Computed values

ZnAlF5·2H2O (space group Imma) by r²SCAN → Al NQCC (absolute value) 5.04 MHz, highest nuclear quadrupole resonance frequency of aluminum 1.51 MHz, electric field gradient V_zz at O -16.5 ×10²¹ V/m², asymmetry parameter of the electric field gradient at O 0.51, O NQCC (absolute value) 10.2 MHz, highest nuclear quadrupole resonance frequency of oxygen 2.93 MHz
Y7Ta3O18 (space group P-1) by r2SCAN shifted to the HSE06 gap → static index of refraction (electronic only) 2.03, electronic contribution to the dielectric constant 4.12, refractive index at 589 nm 2.07, birefringence Δn at long wavelengths 0.038, 589 nm birefringence 0.043, reciprocal dispersive power 38
La3Ni4 (space group Immm) by r²SCAN → interband contribution to ε_2 at 0.5 eV 70, interband contribution to ε_2 at 0.75 eV 36, interband contribution to ε_2 at 1 eV 28, interband contribution to ε_2 at 1.25 eV 28, interband contribution to ε_2 at 1.5 eV 32, interband contribution to ε_2 at 2 eV 25
CaZrCu4Al2 (space group P-6m2) by r²SCAN → shear elastic modulus 48.3 GPa, E-modulus 121 GPa, Poisson coefficient 0.25, crystal density 5.48 g/cm3, bulk modulus of elasticity 76.8 GPa, elastic anisotropy index Aᵁ 0.52
LaMnOTe2 (space group C2/m) by r²SCAN → Mn spin moment magnitude (with SOC) 3.95 μ_B, total m_s (with SOC) 4.12 μB per formula unit
BaSr5Zn4 (space group P4/mmm) by r²SCAN → per-atom electron population of the occupied Ba(5p) states 6.0, E_F-referenced center of mass of the occupied Ba 5p partial DOS -14.62 eV, per-atom electron population of the occupied Zn(3d) states 10, E_F-referenced center of mass of the occupied Zn 3d partial DOS -7.17 eV
Rb(H2SeO3)(HSeO3) (space group P212121) by r²SCAN → ΔE_f -1.10 eV/atom
LiBa2AlO4 (space group P21/m) by r²SCAN → electron m* at 4° relative to the c axis 0.56 mₑ, electron effective mass at 4° from the normal to the bc plane 0.97 mₑ, m_e* along b 2.8 mₑ